diamond cubic silicon [Fd-3m], Au_Si–Fe_i pair, charge 0, spin 3/2, about Cs symmetry, nucleus: Si with 3 Si at 2.33 to 2.34 Å, 1 Au at 2.42 Å and 1 Fe at 2.91 Å, 2.91 Å from the atom with the most spin by PBEsol on HSE06 geometries (remark: another electronic state than HSE06's; not a gapped ground state in this method; the isotropic part lacks core polarization) -> ²⁹Si a_iso -17.2 MHz, ²⁹Si anisotropic hyperfine parameter b (with A∥ = a + 2b) -2.39 MHz
4H-silicon carbide [P6_3mc], S_C–V_Si pair, 4H polytype, charge +1, spin 3/2, on the hexagonal site of Si and the quasi-cubic site of C, about Cs symmetry, nucleus: Si with 4 C at 1.85 to 1.90 Å, 1.85 Å from the atom with the most spin, mean of 2 alike by HSE (remark: a state with opposed spins is lower; the ground state is unsure; the isotropic part lacks core polarization) -> ²⁹Si a_iso 10.8 MHz, ²⁹Si anisotropic hyperfine parameter b (with A∥ = a + 2b) -0.17 MHz
quartz (silica) [P3_221], Ga_Si–Zr_Si pair, charge 0, spin 1/2, about C1 symmetry, nucleus: Si with 4 O at 1.61 to 1.63 Å, 3.21 Å from the atom with the most spin by r2SCAN on HSE06 geometries (remark: HSE06, which gave the structure, may spread the hole too far; the isotropic part lacks core polarization) -> ²⁹Si a_iso 0.63 MHz, ²⁹Si anisotropic hyperfine parameter b (with A∥ = a + 2b) -0.39 MHz
β-Si3N4 [P63/m], Mg on Si's site next to P on Si's site, charge 0, spin 1/2, about C1 symmetry, nucleus: Si with 4 N at 1.73 to 1.74 Å, 3.31 Å from the atom with the most spin by DD-PBE0 on HSE06 geometries (remark: the isotropic part lacks core polarization) -> ²⁹Si a_iso 4.35 MHz, ²⁹Si anisotropic hyperfine parameter b (with A∥ = a + 2b) -0.52 MHz
zincblende Si0.5Ge0.5, B_Si–F_i pair, an ordered alloy, charge -1, spin 1/2, about C3v symmetry, nucleus: Si with 4 Ge at 2.39 to 2.40 Å, 5.55 Å from the atom with the most spin, mean of 3 alike by PBEsol on HSE06 geometries (remark: this charge is never the stable one; probably depends on the cell's size; the isotropic part lacks core polarization) -> ²⁹Si a_iso -29.8 MHz, ²⁹Si anisotropic hyperfine parameter b (with A∥ = a + 2b) -2.12 MHz
Si2N2O [Cmc21], B on Si's site next to F on O's site, charge -1, spin 1/2, about C1 symmetry, nucleus: Si with 1 F at 1.69 Å and 3 N at 1.79 to 1.91 Å, with the most spin by r2SCAN on HSE06 geometries (remark: this charge is never the stable one; the isotropic part lacks core polarization) -> ²⁹Si a_iso -1022 MHz, ²⁹Si anisotropic hyperfine parameter b (with A∥ = a + 2b) -44.4 MHz